Simulation summary

1. Y6NbO12 (space group R-3): DFT-r2SCAN formation energy per atom -3.6 eV atom⁻¹